Formula & Symmetry & Case & Functional & Defect formation energy [eV] \\
\hline
Ca3Mg3In8 & C2/m & neutral Mg-on-Ca antisite (17-fold site), 28-atom cell, from the pure elements & GGA-PBEsol & 1.5 \\